First-principles data

According to HSE06 on r2SCAN geometries, a Zn atom (bonded to 4 O at 1.95 to 2.03 Å) in amorphous InGaZnO4 (defect-free, quenched sample 1) (remark: such values missed their lab check; a learned potential made the glass) has a quadrupole coupling C_Q of ⁶⁷Zn of 24.3 MHz.